Q: What does r2SCAN on HSE06 geometries give for an In-site vacancy in Ga1 In1 O4 Zn1 (P2/m) (Ga and Zn ordered in rows, charge -1, spin 1, on the In site with 6 O at a mean 2.19 Å, about C2h symmetry, nucleus: In with 6 O at 2.15 to 2.21 Å, 3.82 Å from the atom with the most spin, mean of 2 alike) (remark: this charge is never the stable one)?
A: The quadrupole coupling eQVzz/h of ¹¹⁵In is 140 MHz and the net spin on the atom (in its Voronoi cell) is 0.000 electrons.

Q: What does PBEsol on HSE06 geometries give for the Ge–N complex (Ge_In–N_O) in c-In2O3 (charge +3, spin 1/2, on the In site with 6 O at a mean 2.19 Å, about C1 symmetry, nucleus: In with 6 O at 2.11 to 2.33 Å, 3.19 Å from the atom with the most spin)?
A: The quadrupole coupling eQVzz/h of ¹¹⁵In is 225 MHz and the net spin on the atom (in its Voronoi cell) is 0.008 electrons.